Calculated properties

Formula & Symmetry & measured & Method & Remark & Long-wavelength LO phonon frequency ωLO [1/cm] \\
\hline
scheelite CaO4W & - & - & B3LYP & the highest of several in any direction & 901 \\
GaN & - & zone-centre LO phonon 743 cm⁻¹ (wurtzite, E1) & DFT (r2SCAN) & the highest of several in any direction & 741 \\
rock-salt EuS & - & zone-centre LO phonon 266.5 cm⁻¹ (cubic, IR measurement) & rVV10 & the same as its TO mode, since it is a metal in this method & 207 \\
B1 TeYb & - & zone-centre LO phonon 145 cm⁻¹ (IR) & vdW-DF-cx & the same as its TO mode, since it is a metal in this method & 125 \\
β-Br8Nb3 & - & - & RPBE & it relaxed far from the starting structure; the highest of several in any direction & 286 \\
PtSe2 & P-3m1, No. 164 & - & DFT (r2SCAN) & the highest of several in any direction & 230 \\
CrCuO2 & R-3m, No. 166 & - & DFT-PBE & the highest of several in any direction & 696 \\
brucite Mg(OH)2 & P-3m1 & - & DFT-PBE & the highest of several in any direction & 3747 \\
chalcopyrite ZnSnP2 & I-42d & - & r2SCAN0 & the highest of several in any direction & 379 \\
monoclinic CuO & - & - & r2SCAN+rVV10 & the highest of several in any direction; with HSE06's ε∞ & 655 \\
tetragonal F2HK & - & - & BLYP & the highest of several in any direction & 1656 \\
rutile MnF2 & P42/mnm & - & r2SCAN+U, with HSE06's ε∞ & the highest of several in any direction & 495 \\
rock-salt CNb & - & - & AM05 & the same as its TO mode, since it is a metal in this method & 545 \\
Ruddlesden-Popper O4Sr2Ti & - & - & HSEsol & the highest of several in any direction & 753 \\
KNb3O8 & Cmcm & - & r2SCAN+D3 & the highest of several in any direction & 1007 \\
GeLi2O3 & Cmc2_1, No. 36 & - & r2SCANh & the highest of several in any direction & 919 \\
Al2MgO4 spinel & Fd-3m, No. 227 & - & DFT (r2SCAN) & the highest of several & 857 \\
Ag2MoO4 & Fd-3m, No. 227 & - & revPBE+D3 & D3 may have made this false; the highest of several & 841 \\
monoclinic NiO4W & - & - & r2SCAN+U & the highest of several in any direction; with HSE06's ε∞ & 902 \\
Mg3Al2Si3O12 & Ia-3d & - & DFT-PBEsol & the highest of several & 1027 \\
kyawthuite (BiO4Sb) & C2/c, No. 15 & - & hybrid DFT (HSE06) & the highest of several in any direction & 773 \\
FeMo2O8Rb & P-3m1, No. 164 & - & r2SCAN+D3 & D3 may have made this false; the highest of several in any direction; with HSE06's ε∞ & 968 \\
calomel (ClHg) & - & - & B3LYP & the highest of several in any direction & 294 \\
roquesite (CuInS2) & - & - & HSEsol & the highest of several in any direction & 357 \\
rutile F2Mg & - & - & DFT-PBEsol & the highest of several in any direction & 605 \\
cubic spinel CdCr2O4 & - & - & BLYP & the highest of several & 602 \\
orthoferrite FeO3Y & - & - & DFT (r2SCAN) & the highest of several in any direction; with HSE06's ε∞ & 689 \\
gadolinium orthoferrite (FeGdO3) & - & - & PBE0 & the highest of several in any direction & 644 \\
scheelite-type BaWO4 & I41/a & - & hybrid DFT (HSE06) & the highest of several in any direction & 917 \\
F6Rb2Zr & P-3m1, No. 164 & - & revPBE+D3 & the highest of several in any direction & 552 \\
tausonite (O3SrTi) & - & - & r2SCAN+D3 & the highest of several & 785 \\
rock-salt CoO & Fm-3m & zone-centre LO phonon 552 cm⁻¹ (rock-salt, 298 K, IR reflectance) & BLYP & the mean of the levels into which its lower symmetry splits it; the same as its TO mode, since it is a metal in this method & 316 \\